Calculated properties

polar dissociation of an isolated SiH₂Cl₂ molecule to SiH₂Cl⁺ and Cl⁻ by electron impact; B2GP-PLYP-D3(BJ)//ωB97X-D3(BJ) (remark: not checked against measurements); thermochemical threshold energy at 0 K: 8.96 eV
gas-phase dissociative ionization e⁻ + SnCl3(SMe) → SnCl3 + SMe⁺ + 2 e⁻; B2GP-PLYP-D3(BJ)//ωB97X-D3(BJ) (remark: not checked against measurements); thermochemical threshold energy at 0 K: 11.88 eV
gas-phase dissociative ionization e⁻ + ZrCl(NMe2) → ZrCl + NMe2⁺ + 2 e⁻; CCSD(T)//ωB97X-D3(BJ) (remark: not checked against measurements; a ground state's spin is unsure; the ion is taken intact, though it has a lower isomer); thermochemical threshold energy at 0 K: 13.17 eV
the gas-phase dissociative electron attachment e⁻ + Ti(CF3)(OMe)3 → Ti(CF3)(OMe)2⁻ (rearranged) + OCH3; r2SCAN-D4//ωB97X-D3(BJ) (remark: not checked against measurements); thermochemical threshold energy at 0 K: 1.49 eV
gas-phase dissociative electron attachment e⁻ + B(allyl)Cl2 → BCl2⁻ + allyl; PBE0-D3(BJ)//ωB97X-D3(BJ) (remark: not checked against measurements); thermochemical threshold energy at 0 K: 2.47 eV
gas-phase dissociative electron attachment e⁻ + SiMe2I2 → SiMe2I⁻ + I; CCSD(T)//ωB97X-D3(BJ) (remark: not checked against measurements); thermochemical threshold energy at 0 K: 1.37 eV
gas-phase DEA pathway from C₂H₅F to H plus a CH₂FCH₂⁻ ion consisting of weakly bound subunits, parent molecule: fluoroethane; PBE0-D3(BJ)//ωB97X-D3(BJ) (remark: not checked against measurements); thermochemical threshold energy at 0 K: 2.62 eV
gas-phase dissociative ionization e⁻ + InMe2(AsH3) → InMe(AsH3) + CH3⁺ + 2 e⁻; r2SCAN-D4//ωB97X-D3(BJ) (remark: not checked against measurements); thermochemical threshold energy at 0 K: 11.29 eV
OH⁻ + IrCl₃ fragmentation channel in DEA to gaseous IrCl₃(OH); PBE0-D3(BJ)//ωB97X-D3(BJ) (remark: not checked against measurements); thermochemical threshold energy at 0 K: 0.95 eV
the gas-phase dissociative electron attachment e⁻ + RuCp → Ru + Cp⁻; PBE0-D3(BJ)//ωB97X-D3(BJ) (remark: not checked against measurements; an atom's spin-orbit lowering may be too small); thermochemical threshold energy at 0 K: 1.35 eV
capture of a free electron by vapor-phase SiCl(OH) with dissociation to SiCl⁻ + OH; ωB97M-V//ωB97X-D3(BJ) (remark: not checked against measurements); thermochemical threshold energy at 0 K: 4.26 eV
gas-phase dissociative ionization e⁻ + AlMe(NH2)2 → Al(NH2)2 + CH3⁺ + 2 e⁻; B2GP-PLYP-D3(BJ)//ωB97X-D3(BJ) (remark: not checked against measurements); thermochemical threshold energy at 0 K: 13.33 eV
electron-attachment-induced fragmentation of vapor-phase TaOF₂ into TaF₂⁻ and neutral O; PBE0-D3(BJ)//ωB97X-D3(BJ) (remark: not checked against measurements; a ground state's spin is unsure); thermochemical threshold energy at 0 K: 6.59 eV
dissociative electron ionisation of an isolated GaI₂ molecule giving neutral GaI, I⁺ and 2 outgoing electrons; r2SCAN-D4//ωB97X-D3(BJ) (remark: not checked against measurements); thermochemical threshold energy at 0 K: 11.66 eV
dissociative electron ionisation of an isolated MoFCl₅ molecule giving neutral MoCl₅, F⁺ and 2 outgoing electrons; PBE0-D3(BJ)//ωB97X-D3(BJ) (remark: not checked against measurements); thermochemical threshold energy at 0 K: 20.14 eV
reaction AlCl₃(NH₃)(g) + e⁻ → AlCl₂(NH₃)⁺(g) + Cl(g) + 2e⁻; PBE0-D3(BJ)//ωB97X-D3(BJ) (remark: not checked against measurements); thermochemical threshold energy at 0 K: 11.43 eV
reaction InFBr₂(g) + e⁻ → InFBr(g) + Br⁻(g); PBE0-D3(BJ)//ωB97X-D3(BJ) (remark: not checked against measurements); thermochemical threshold energy at 0 K: -0.17 eV
reaction Pd(OAc)₂(g) + e⁻ → Pd(OAc)⁺(g) + OAc(g) + 2e⁻; ωB97M-V//ωB97X-D3(BJ) (remark: not checked against measurements); thermochemical threshold energy at 0 K: 12.01 eV
gas-phase dissociative ionization e⁻ + Et2S2 → CH3CH2SSCH2CH2 + H⁺ + 2 e⁻, parent molecule: diethyl disulfide; CCSD(T)//ωB97X-D3(BJ) (remark: not checked against measurements); thermochemical threshold energy at 0 K: 17.86 eV
gas-phase ion-pair formation e⁻ + Co(CO)(NO)(SMe2) → Co(CO)(NO)⁻ + Me2S⁺ + e⁻; PBE0-D3(BJ)//ωB97X-D3(BJ) (remark: not checked against measurements); thermochemical threshold energy at 0 K: 8.17 eV
gas-phase dissociative electron attachment e⁻ + 2-C5F8 → CF3CCCF2CF2⁻ (rearranged) + F, parent molecule: octafluoro-2-pentyne; PBE0-D3(BJ)//ωB97X-D3(BJ) (remark: not checked against measurements); thermochemical threshold energy at 0 K: 2.36 eV
reaction NbI₂(g) + e⁻ → NbI(g) + I⁻(g); r2SCAN-D4//ωB97X-D3(BJ) (remark: not checked against measurements); thermochemical threshold energy at 0 K: 0.47 eV
ion-pair production in the gas phase (e + [CuH]2 → CuH⁺ + CuH⁻ + e); r2SCAN-D4//ωB97X-D3(BJ) (remark: not checked against measurements; the double hybrid and the other functionals disagree); thermochemical threshold energy at 0 K: 10.33 eV
gas-phase ion-pair formation e⁻ + RhCp(PMe3) → Rh(PMe3)⁺ + Cp⁻ + e⁻; r2SCAN-D4//ωB97X-D3(BJ) (remark: not checked against measurements; a ground state's spin is unsure); thermochemical threshold energy at 0 K: 7.45 eV